DFT results

tetragonal Ca$_{3}$Zn$_{2}$Ga (P4/mmm, #123) was studied in r2SCAN meta-GGA, where its 3d orbital population per Zn atom (occupied states) equals 10, its DOS-weighted average of E − E$_{F}$ over occupied Zn 3d states equals -7.18 eV, its 4s orbital population per Ga atom (occupied states) equals 1.7, its DOS-weighted average of E − E$_{F}$ over occupied Ga 4s states equals -5.79 eV, its 4p orbital population per Ga atom (occupied states) equals 3.0 and its DOS-weighted average of E − E$_{F}$ over occupied Ga 4p states equals -1.37 eV.
Within r²SCAN+U, rhombohedral CeCr$_{3}$(BO$_{3}$)$_{4}$ (R32, #155) is found to have a 2p orbital population per B atom (occupied states) of 1.0, an occupied B 2p band center relative to the valence band maximum of -6.97 eV, a 2p orbital population per O atom (occupied states) of 4.9 and an occupied O 2p band center relative to the valence band maximum of -5.33 eV.